Calculations on a surface Mo atom (bonded to 10 Mo, and to Cl and Mo of the adsorbate; 0.1 Å above the adsorbate-free surface's top heavy atom) beside the adsorbed product of the step MoO2Cl* → MoO2* + Cl* (earlier: MoO2Cl2 dissociates at its bond to Cl) on bare Mo(110) slab (coverage = 0.89/nm2) with RPBE ΔSCF on r2SCAN+rVV10 geometries (remark: its lab check passed, but had no case like this; the product may have lower forms) yield a Mo 3d5/2 core-level binding energy relative to EF (calibrated against one experimental peak) of 227.83 eV and a molybdenum 3d5/2 core-electron binding energy shift (ΔCEBE) from the same level in the substrate of -0.07 eV.